Calculated properties

formula & symmetry & case & functional & remark & result \\
\hline
ZrTi2Cr2N5 & R3m & under uniaxial strain of +1% in the [0001] direction & DFT-PBE & - & N(E) within ~0.2 eV of EF 0.360 states/eV per atom; spin polarisation near the Fermi level -21.65 %; highest spin magnetic moment among all atomic sites 2.347 μB; strain energy 0.858 meV per atom; uniaxial stress (tension positive) 2.965 GPa \\
TaNb3C2N2 & Pmm2 & - & PBE+SOC & doubtful: the k-mesh, or the interpolation on it, may be too coarse & N(E) within ~0.2 eV of EF 0.455 states/eV per atom \\
NiHg4 & Im-3m & - & DFT (r2SCAN) & doubtful & N(E) within ~0.2 eV of EF 0.230 states/eV per atom \\
W2MoN3 & P-6m2 & - & DFT-PBE & - & N(E) within ~0.2 eV of EF 0.529 states/eV per atom \\